Calculated properties

Crystal, Symmetry, System, Method, Remark, Result
Al6Cu2Ni3Co, No. 38, "Ga replacing Al (next to 6 Al, 2 Cu and 6 Ni), substituted fraction x = 1/12", SOGGA, -, ΔE_sub 0.38 eV
FeB4, Pnnm, "(010) surface, 5.3 Å film", DFT-LDA, -, work function 6.13 eV
Fe5CoPt4, Pmmm, "(110) surface, 4.3 Å film", optB88-vdW, -, magnetic moment per atom 1.90 μ_B/atom
Bi2STeI2, No. 6, "two-dimensional (2D) nanosheet, 3L", r2SCAN+D3(BJ), doubtful, VBM depth below vacuum 6.36 eV